First-principles data

| compound | space group | system | functional | remark | result |
|---|---|---|---|---|---|
| reaction Ni(EtCp)2* → Ni(cyclo[C(CHCH3)CHCHCHCH])(EtCp)* + H* on Ni/Si-terminated NiSi(111) precovered with 2.6 N(CH3)2 per nm² | - | slab cell with a surface area of 1.54 nm² | rev-vdW-DF2 | this method missed its lab check on clean surfaces' barriers; any barrier to entering the layer is left out | apparent activation energy relative to the gas-phase reactant -0.52 eV |
| Ni | Fm-3m, No. 225 | freestanding 1.2-nm-thick (111)-oriented thin film, 6 atomic layers thick, [1-21] transport direction, T = 300 K | RPBE on rescaled PBEsol geometries | not checked against measurements | conductance per unit width in the ballistic limit 23.4 G₀/nm; specific ballistic conductance G<sub>b</sub>/A 1.48 ×10¹⁵ S/m²; specific ballistic conductance (G/A) divided by its bulk value 0.852; (σ/τ)/(σ/τ)_bulk at equal constant τ 0.876; percentage of ballistic conductance carried by majority-spin electrons 32 % |
| the gas-phase protolysis Rh(MeCp)(chd) + HCOOH → Rh(HCOO)(chd) + MeCpH | - | MeCpH: 1-methylcyclopentadiene, chd: 1,3-cyclohexadiene | ωB97X-D3(BJ) | - | activation entropy at 298 K and 1 bar relative to the separated reactants on the singlet surface -170.0 J/(mol K); ZPE correction to the singlet barrier height measured from the isolated reactants -12.3 kJ mol⁻¹ |
| alpha-cristobalite SiO<sub>2</sub> (101) surface carrying 4.9 × 10¹⁴ single silanols/cm² | - | band of the symmetric Si-O stretch of O bonded to two Si (mixed with the Si-C stretch of CH2 bonded to C and Si; skeletal bend at Si bonded to C and three O; one mode per cell) at the reacting site after the step O-H* + Si(nPr)(OMe)3 → O-Si(nPr)(OMe)2* + MeOH, 1.6 nm² per periodic cell | PBEsol | not checked against measurements; the product may have lower forms; less sure, as it couples to atoms that were held | infrared intensity I<sub>⊥</sub> (per cell, field perpendicular to the surface plane) 2.9 km/mol |
| gaseous Cr(CO)4(CNMe) | - | name: tetracarbonyl(methyl isocyanide)chromium | ωB97M-V//ωB97X-D3(BJ) | not checked against measurements | electron affinity E(optimized neutral) − E(optimized anion) 1.35 eV; vertical detachment energy (VDE) of the anion 1.96 eV |
| Sc,P-codoped polar orthorhombic HfO<sub>2</sub> (Pca2₁) with 9.38% Sc and 9.38% P on the cation sites | - | zero stress, one Hf<sub>26</sub>Sc<sub>3</sub>P<sub>3</sub>O<sub>64</sub> special quasirandom structure (SQS) | r2SCAN+rVV10 | - | mean Hf charge state from Bader partitioning, positive for electron loss 2.73 e |
| CH3CCH3 adsorbed on Al-terminated Ni2Al3(10-11) | - | - | rev-vdW-DF2 | this method missed its lab check | formation energy with CH<sub>4</sub>(g) and H<sub>2</sub>(g) as reference states 1.60 eV |
| the gas-phase dissociation Co(vtms)(CO)2(NO) → Co(vtms)(CO)(NO) + CO | - | vtms: vinyltrimethylsilane | ωB97M-V//ωB97X-D3(BJ) | not checked against measurements; spin-contaminated | dissociation energy at 0 K 0.81 eV |
| SiI<sub>3</sub>N(CH<sub>3</sub>)<sub>2</sub>* → N(CH<sub>3</sub>)<sub>2</sub>* + SiI<sub>3</sub>* on the Si-terminated HfSi(210) surface (b < c < a) | - | - | optB88-vdW//rev-vdW-DF2 | the same calculation in rev-vdW-DF2 missed its lab check; it probably has a faster way to split; only an estimate, as no saddle converged | apparent activation energy relative to the gas-phase reactant -2.42 eV |
| non-crystalline GeO<sub>2</sub> | - | one He atom, at the minimum-energy site of one simulation cell, centre 2.9 Å from the closest atom of the guest-free glass, closest contact He···O = 2.93 Å | PBE0-D3(BJ) on r2SCAN+rVV10 geometries | not checked against measurements; a learned potential made the glass | solution energy E<sub>sol</sub> (gas-phase reference, negative = bound) -0.02 eV |
| Si<sub>0.5</sub>Ge<sub>0.5</sub>(100) with dimer Si sites terminated by OH and dimer Ge sites by H, in a side-to-side alternating pattern along the row | - | reaction O-H* + WF6 → O-WF5* + HF (first ligand exchange), in-plane supercell area 1.22 nm² | transition-state theory on rev-vdW-DF2//r2SCAN+rVV10 | r2SCAN+rVV10 missed its lab check on barriers; one random arrangement of the alloy | log10 of the rate in s⁻¹ per unoccupied site for gas-phase reactant at 1 Torr crossing the barrier at 100 °C -1.0; log10 of the rate in s⁻¹ per unoccupied site for gas-phase reactant at 1 Torr crossing the barrier at 200 °C -0.7; log10 of the rate in s⁻¹ per unoccupied site for gas-phase reactant at 1 Torr crossing the barrier at 300 °C -0.5; log10 of the rate in s⁻¹ per unoccupied site for gas-phase reactant at 1 Torr crossing the barrier at 400 °C -0.3; log10 of the rate constant in s⁻¹ from the adsorbed state at 100 °C 7.8; log10 of the rate constant in s⁻¹ from the adsorbed state at 200 °C 8.9 |
| anatase TiO2 | I41/amd | F on O's site next to N on O's site, charge +1, spin 1/2, about Cs symmetry, nucleus: F with 3 Ti at 2.05 to 2.26 Å, part of the defect, 2.54 Å from the atom with the most spin | r2SCAN on HSE06 geometries | this charge is never the stable one | Voronoi spin population of the atom 0.002 electrons |
| silicon (100) (clean p(2×2) buckled-dimer starting surface, added chlorine coverage 10.2 nm⁻²) | - | one impact of a neutral 25 eV Xe atom, normal incidence aimed 1.55 Å from one Cl and 1.81 Å from another, these lying 0.7 Å and 1.9 Å below the top respectively, slab at 0 K | PBEsol on r2SCAN geometries | not checked against measurements; one trajectory, not a mean | post-impact energy of the relaxed slab and all species leaving it, kinetic energy excluded, with respect to the original slab and the isolated projectile 2.85 eV |
| CH<sub>4</sub> adsorption on GaN(10-10) bearing Ga–NH<sub>2</sub> and N–H terminations, one per top atom | - | coverage 1.01 × 10¹⁴ cm⁻², molecular state | rev-vdW-DF2//r2SCAN+rVV10 | not checked against measurements | adsorption energy, negative when adsorption is favourable -0.14 eV |
| bare β-Si3N4(0001) | - | B atom (in B2H5; bonded to 3 H and B, and to N of the surface; B-B 1.85 Å, B-surface N 1.54 Å) of reacted B2H6 (split into B2H5 (on N and Si) and H (on Si)), coverage 0.67 per nm² | r2SCAN on r2SCAN+rVV10 geometries | the surface is metastable, as it has a lower form; other products may be lower | net Bader charge of the boron atom in the ground state 1.89 e; net Bader charge of the core-ionized boron atom, core-hole charge included 0.27 e; core-hole-induced increase in the adsorbate's Bader electron count (overestimates CT) 0.73 |
| amorphous indium-zinc oxide (2:1 In:Zn) | - | In atom (bonded to 5 O; to 6 O without the defect; 2.44 Å from the defect) at an O vacancy with one H 2.7 Å away (charge -1; as H on metal; the missing O was bonded to 3 In and 1 Zn; the metals nearest to the vacant site are In at 1.5 Å, In at 2.1 Å, Zn at 2.2 Å, In at 2.4 Å and In at 3.7 Å) | r2SCAN | not checked against measurements; a learned potential made the glass; it may ionize in a larger cell; metals trap two of the electrons, and in HSE06 such forms are almost never as stable as charge +1; without the cell's charged background, about 0.2 eV higher per unit of positive charge; with the core hole its sign may differ | In 1s BE shift (initial state only) vs. mean In BE of the defect-free film 0.32 eV; In 1s binding energy shift without final-state effects, relative to the same atom in the absence of the defect 0.27 eV |
| 4H-SiC | - | pair made of nitrogen at the carbon position and magnesium at the silicon position (N<sub>C</sub>–Mg<sub>Si</sub>), 4H polytype, charge +1, spin 1, on the hexagonal site of C and the quasi-cubic site of Si, about Cs symmetry, nucleus: Mg with 1 N at 2.04 Å and 3 C at 2.13 to 2.14 Å, part of the defect, 2.13 Å from the atom with the most spin | r2SCAN on HSE06 geometries | the isotropic part lacks core polarization | A<sub>iso</sub>(²⁵Mg) 6.03 MHz; ²⁵Mg axial hyperfine parameter b (A∥ = a + 2b) 1.52 MHz |
| 3R-MoS2 | R3m | interstitial B | DD-RSH-CAM | - | distance between B and its nearest neighbor S in the -2 charge state 1.70 Å |
| reaction Al(iPr-amd)(C2H5)2* → Al(iPr-amd)(C2H5)* + C2H5* on Al/Cu-terminated η2-CuAl(001) (axes b < c < a) | - | iPr-amd: N,N'-diisopropylacetamidinate | RPBE//rev-vdW-DF2 | this method puts whole depositions too far uphill | surface reaction energy ΔE, each adsorbate in its own cell -1.33 eV |
| ZrSiO4 | I41/amd | Y on Zr's site, net spin 1 μB at charge 0 and 0 μB at charge -1 | HISS | this method missed its lab check | (0/−) CTL above the VBM 0.73 eV; (0/−) CTL below the CBM 6.69 eV |
| TiN(111), with a full layer of NH in the places of the next N | - | O atom (bonded to O, and to Ti of the surface; one of 2 alike) of intact adsorbed O3, coverage 1.08 per nm² | r2SCAN on r2SCAN+rVV10 geometries | an idealized termination; at best metastable, as a reacted form is lower; a bond of the surface opens | net Bader charge of the oxygen atom in the ground state -0.53 e; net Bader charge of the core-ionized oxygen atom, core-hole charge included -0.41 e; core-hole-induced increase in the adsorbate's Bader electron count (overestimates CT) 0.79 |
| Ge(100)-(2×1):H (one H per dimer atom) with 6.3 O per nm² adsorbed | - | removal of one surface atom as GeH(g), 1.28 nm² slab cell | rev-vdW-DF2//r2SCAN+rVV10 | not checked against measurements; a rebuilt layer, which a real surface needn't reach; an upper bound | removal energy at the easiest site found, with any ligands taken from the surface 4.60 eV |
| SiH<sub>4</sub>* + Cl* → SiH<sub>3</sub>* + HCl* at the Si-terminated (111) facet of CoSi<sub>2</sub> with 9.9 Cl per nm² already preadsorbed | - | slab cell with a surface area of 1.12 nm² | RPBE//rev-vdW-DF2 | not checked against measurements; the surface itself rearranges; the layer rearranges into a lower form than its reference; an adsorbed state may be short-lived; the layer has a lower arrangement that the search missed; may include a further rebuilding of the surface | surface reaction energy ΔE, each adsorbate in its own cell 0.93 eV |
| otherwise clean InN(10-10) surface | - | reaction Ga(CH3)2* → GaCH3* + CH3* (decomposition of an adsorbed fragment; the group's CH3 moves to a surface In atom that is three or more bonds from its site, and its Ga atom bonds to a surface N atom that is two bonds from its site) at two bonded surface atoms (In-H and N-Ga(CH3)2), in-plane supercell area 1.61 nm² | rev-vdW-DF2//r2SCAN+rVV10 | r2SCAN+rVV10 missed its lab check on barriers | activation energy barrier (E<sub>a</sub>) 0.46 eV; reverse activation barrier E<sub>a</sub>(rev) 0.54 eV |
| AlN | - | pair made of hafnium at the aluminum position and germanium at the aluminum position (Hf<sub>Al</sub>–Ge<sub>Al</sub>), charge -1, spin 1/2, about Cs symmetry, nucleus: Al with 4 N at 1.88 to 1.90 Å, 5.3 Å from the atom with the most spin, mean of 2 alike | HSE06 | - | e²qQ/h of ²⁷Al 1.55 MHz; EFG asymmetry parameter η 0.42; Voronoi spin population of the atom 0.003 electrons; N<sub>s</sub>↑ − N<sub>s</sub>↓ in the atom's PAW sphere 0.001 electrons; net p-electron spin within the atom's projector augmented-wave sphere 0.001 electrons |
| rearranged surface-fluorinated wz-ZnO(10-10) slab bearing F, with a further 2 F substituted for each of 0.7 O atoms per nm² | - | 1.34 nm² slab cell | r2SCAN+rVV10 | - | E<sub>vac</sub>(modified) − E<sub>vac</sub>(unmodified), each relative to the potential deep in the slab 0.02 eV |
| TaC | Fm-3m, No. 225 | free-standing [110] NW (diameter 1.04 nm), Ta<sub>12</sub>C<sub>12</sub> per period, 24 atoms in total | r2SCAN | this method missed its lab check on elements' work functions | workfunction ϕ 4.61 eV |
| bare Ta(110) | - | reaction ZnEt* → Zn* + Et* (further dissociation; following ZnEt2 → ZnEt* + Et*; the grafted Zn is bonded to three Ta of the surface), 1.23 nm² cell | RPBE//r2SCAN+rVV10 | not checked against measurements | net energy change on reaction, ΔE 0.34 eV; reaction energy for forming the product at the most favorable site found -0.10 eV |
| HfO<sub>2</sub> in the polar orthorhombic Pca2_1 structure with Sr replacing 3.12% of the cations and O vacancies on 1.56% (compensating) and 1.56% (uncompensated) of the O sites | - | 0 GPa, Hf<sub>31</sub>SrO<sub>62</sub> quasirandom supercell, single configuration, single domain, 1-axis on the long axis, 3-axis on the polarization vector as defined from cubic fluorite | LDA | not checked against measurements | C<sub>11</sub> 401 GPa; C<sub>22</sub> 381 GPa; C<sub>33</sub> 373 GPa; C<sub>23</sub> 130 GPa; C<sub>13</sub> 131 GPa; C<sub>12</sub> 162 GPa |
| amorphous gallium-zinc oxide (2:1 Ga:Zn) | - | O atom (bonded to 2 Ga and 1 Zn; 3.49 Å from the defect) at interstitial H (charge +1; as a hydroxyl; nearest metals Zn at 2.4 Å, Zn at 2.5 Å, Ga at 2.6 Å, Zn at 2.7 Å and Ga at 3.0 Å) | r2SCAN | such values missed their lab check; a learned potential made the glass; includes a lasting rearrangement of the glass | C_Q (e²qQ/h) of ¹⁷O 5.57 MHz; EFG asymmetry parameter η 0.60 |
| As-vacancy defect near the interface of pseudomorphically strained In<sub>0.5</sub>Al<sub>0.5</sub>As on In<sub>0.5</sub>Ga<sub>0.5</sub>As(001) | - | at a depth of 2.2 Å in the In<sub>0.5</sub>Al<sub>0.5</sub>As from interface 1, with 2 Al + 2 In as nearest neighbors | HISS | one site in one model; one charge is only metastable; the defect moves or rebonds away from this site; not converged with the cell's size; the same calculation in HSE06 missed its lab check | trap energy E<sub>T</sub> − E<sub>V</sub> for the -1/-3 transition, with respect to the In<sub>0.5</sub>Ga<sub>0.5</sub>As valence band 1.37 eV |
| initially bare amorphous InGaZnO4, then modified (O replaced by 2 F: 0.9 per nm²) | - | recoil ejection of InF from the surface, kick along the outward normal to the group InF as a whole with ligands that it shared with its neighbours, which has 3 In-O and 1 F-Ga bonds to the surface and whose In lies 1.10 Å below the highest atom, 1.16 nm² cell at 0 K, one trajectory after a recoil of 13.1 eV | r2SCAN molecular dynamics | a learned potential made the glass | magnetization integrated over the atomic spheres of the InF at 13.51 fs 0.00 μ_B; magnetization integrated over the atomic spheres of the InF at 24.61 fs 0.00 μ_B; magnetization integrated over the atomic spheres of the InF at 39.52 fs 0.00 μ_B; magnetization integrated over the atomic spheres of the InF at 55.83 fs 0.30 μ_B; magnetization integrated over the atomic spheres of the InF at 78.43 fs 0.48 μ_B; magnetization integrated over the atomic spheres of the InF at 102.43 fs 0.44 μ_B |